compound	symmetry	case	functional	remark	result
AgCu2Zn3	P4/mmm, #123	neutral Cu monovacancy, 24-atom simulation cell	rev-vdW-DF2	-	N(E) within ~0.4 eV of EF 0.260 states/eV per atom
ditungsten boride	I4/mcm, #140	Fe incorporated on the W sublattice, 6.25% Fe doping	r²SCAN	-	N(E) within ~0.4 eV of EF 0.477 states/eV per atom; near-EF spin polarization -5.80 %; total spin moment per cell 2.135 μ_B; largest local spin magnetic moment μ_spin 2.463 μ_B
MoAl5	R-3c	Bi substituting for Al (next to 10 Al and 2 Mo), 2.5% Bi	PBEsol	-	N(E) within ~0.4 eV of EF 0.316 states/eV per atom
TaNb2WP4	Pmm2, #25	neutral N interstitial defect, 32-atom simulation cell	r2SCAN+SOC	doubtful: the average over energy may be far from the value at the Fermi level itself, and can even change the other way	N(E) within ~0.4 eV of EF 0.318 states/eV per atom
Co3Si	P63/mmc, #194	In incorporated on the Si sublattice, 1/6 substitution	optB88-vdW	-	N(E) within ~0.4 eV of EF 1.384 states/eV per atom; near-EF spin polarization -51.66 %; total spin moment per cell 18.71 μ_B; largest local spin magnetic moment μ_spin 1.145 μ_B
AlB2-type NbB2	P6/mmm	Ga substituting for Nb, 12.5% Ga	rev-vdW-DF2	-	N(E) within ~0.4 eV of EF 0.386 states/eV per atom
CaScPt2Ga2	P-3m1	neutral Pt-on-Ga antisite, 36-atom cell	r2SCAN+SOC	-	N(E) within ~0.4 eV of EF 0.522 states/eV per atom
FeCoNiB3	Cm, #8	Cu incorporated on the Ni sublattice (site 2 of 2), 1/6 substitution	BEEF-vdW	-	N(E) within ~0.4 eV of EF 0.473 states/eV per atom; near-EF spin polarization -6.81 %; total spin moment per cell 6.493 μ_B; largest local spin magnetic moment μ_spin 1.234 μ_B
In3N2P	Cmc21, #36	Cd incorporated on the In sublattice (site 3 of 3), 1/12 substitution	r2SCAN+D3(BJ)-ATM	-	N(E) within ~0.4 eV of EF 0.120 states/eV per atom
La4NiGa3	Pmm2, #25	Zr incorporated on the La sublattice (9-fold site), 1/16 substitution	SOGGA	-	N(E) within ~0.4 eV of EF 1.014 states/eV per atom
ordered Hf0.5Ti1.5Cu	P4mm, #99	-	r2SCAN+rVV10+SOC	-	N(E) within ~0.4 eV of EF 0.640 states/eV per atom
D019 Ni3In	-	Nb incorporated on the In sublattice, 1/6 substitution	HSE03	-	N(E) within ~0.4 eV of EF 0.421 states/eV per atom; largest local spin magnetic moment μ_spin 0.684 μ_B
Hf2Fe3Sn	P63/mmc	neutral Sn vacancy, 36-atom cell	PBEsol	-	N(E) within ~0.4 eV of EF 0.735 states/eV per atom; near-EF spin polarization -11.24 %; total spin moment per cell 24.24 μ_B; largest local spin magnetic moment μ_spin 1.845 μ_B
Ga2Al2N3P	R3m, #160	neutral P on the Ga site (next to 1 N), 32-atom simulation cell	v2-sregTM	-	N(E) within ~0.4 eV of EF 0.039 states/eV per atom
Li2NiO6I	R3	neutral Li vacancy (6-fold site), 40-atom cell	r²SCAN	-	N(E) within ~0.4 eV of EF 0.208 states/eV per atom; near-EF spin polarization 62.53 %; total spin moment per cell 3 μ_B; largest local spin magnetic moment μ_spin 0.978 μ_B
TaIr	Pmma, #51	Cu incorporated on the Ir sublattice (site 1 of 2), 1/12 substitution	optB86b-vdW	-	N(E) within ~0.4 eV of EF 0.774 states/eV per atom